Computed values

## tetragonal SnCuHf (space group I4/mmm, No. 139), Pb(Sn) defect, on 1 of 10 sublattice sites
r2SCAN results
substitution energy E_sub: 0.83 eV